Calculated properties

Calculations on bismuth antimonide (Pmma, no. 51) with r2SCAN+rVV10 yield a bare intraband plasma frequency ħω_p of 2.47 eV, a smallest principal Drude plasma energy ħω_p of 1.60 eV, a lowest plasmon energy of 14.62 eV, a plasmonic figure of merit −ε′/ε″ at 633 nm of 0.30, a solar absorptance of an opaque sample of 26 % and a visible light transmission (VLT) through a 10 nm film of 10 %.